crystal, symmetry, system, method, remark, result, experimental value
K2NbO6Ta, "Fm-3m, no. 225", "neutral O vacancy defect (Vac(O)), 30-atom simulation cell", GGA-PBEsol, -, average outward displacement of the defect's nearest neighbors 0.089 Å; maximum atomic displacement in the host lattice 0.113 Å, -
Hf2SSe4Sn2Te3, -, ultrathin sheet, DFT-LDA, doubtful: it includes the strain energy of another functional's geometry, mixing energy relative to isostructural HfSnS2Se2 and HfSnTe2Se2 sheets 3.978 meV atom⁻¹, -
Ga2O3 (gallium sesquioxide), "Ia-3, no. 206", -, GGA-PBE, -, enthalpy of formation -1.79 eV atom⁻¹, Ga2O3 (C2/m): formation enthalpy -1089 kJ/mol (298.15 K)
HgS (mercury(II) sulfide), "P6_3mc, no. 186", "Ga on the Hg site (Ga(Hg)) (site 2 of 3), 1 of 18 replaced", PET-OMAD-S (machine-learned potential), -, substitution energy E_sub -1.15 eV, -